Compound; Symmetry; Case; Functional; Remark; Surface energy [J m-2]
(010) ordered Cd0.5Zn0.5S0.5Se0.5 surface; Pmc21; film thickness 21.1 Å; PBEsol; -; 0.4
(001) δ′-Ti2N surface; -; film thickness 11.0 Å; optB86b-vdW; doubtful: it includes the strain energy of another functional's geometry; 2.2